## VSn (space group I4/mmm)
PBEsol+DMFT results
long-time d-shell moment in the paramagnet (maximum over sites): 0.292 μ_B
largest instantaneous d-electron local moment: 1.925 μ_B
quasiparticle mass enhancement: 1.317

## tetragonal Al8 Fe4 Sc1 (space group I4/mmm, No. 139), neutral V_Al (14-fold site), 26 atoms per supercell
PBEsol+DMFT results
long-time d-shell moment in the paramagnet (maximum over sites): 1.107 μ_B
largest instantaneous d-electron local moment: 1.975 μ_B

## monoclinic Li2 Mg1 O4 Ru1 (space group P2/m, No. 10)
PBEsol+DMFT results
long-time d-shell moment in the paramagnet (maximum over sites): 1.683 μ_B
largest instantaneous d-electron local moment: 2.036 μ_B

## hexagonal Co4 Ni3 (space group P63/m, No. 176), neutral V_Co (next to 9 Co and 3 Ni), 28 atoms per supercell
PBEsol+DMFT results
long-time d-shell moment in the paramagnet (maximum over sites): 1.023 μ_B
largest instantaneous d-electron local moment: 1.688 μ_B

## La3TiAlS7 (space group P63), Se substituting for S (site 3 of 3), 1 in 14
PBEsol+DMFT results
long-time d-shell moment in the paramagnet (maximum over sites): 1.465 μ_B
largest instantaneous d-electron local moment: 1.908 μ_B

## tetragonal Fe2 Pd1 Pt1 Si2 (space group P4mm, No. 99)
PBEsol+DMFT results
long-time d-shell moment in the paramagnet (maximum over sites): 1.488 μ_B
largest instantaneous d-electron local moment: 2.130 μ_B

## hexagonal As2 Fe3 P1 Ti3 (space group P-6, No. 174)
PBEsol+DMFT results
long-time d-shell moment in the paramagnet (maximum over sites): 0.465 μ_B
largest instantaneous d-electron local moment: 1.780 μ_B
quasiparticle mass enhancement: 1.473

## Co3N (space group P6322), H substituting for N, 1 in 6
PBEsol+DMFT results
long-time d-shell moment in the paramagnet (maximum over sites): 0.707 μ_B
largest instantaneous d-electron local moment: 1.589 μ_B

## LaNiSiN (space group P4/nmm), neutral La vacancy, 32-atom cell
PBEsol+DMFT results
long-time d-shell moment in the paramagnet (maximum over sites): 0.079 μ_B
largest instantaneous d-electron local moment: 0.992 μ_B

## trigonal Cd1 Co2 F6 (space group P-31m, No. 162), (10-10) facet, 4.5 Å thin film
PBEsol+DMFT results
long-time d-shell moment in the paramagnet (maximum over sites): 2.948 μ_B
largest instantaneous d-electron local moment: 2.960 μ_B

## tetragonal Mn4 Nb1 P2 (space group P42/mnm, No. 136)
PBEsol+DMFT results
long-time d-shell moment in the paramagnet (maximum over sites): 0.418 μ_B
largest instantaneous d-electron local moment: 1.980 μ_B
quasiparticle mass enhancement: 1.508

## Fe6Ga2N (space group P4/mmm), Cr substituting for Fe (12-fold site), 1 in 24
PBEsol+DMFT results
long-time d-shell moment in the paramagnet (maximum over sites): 2.635 μ_B
largest instantaneous d-electron local moment: 3.198 μ_B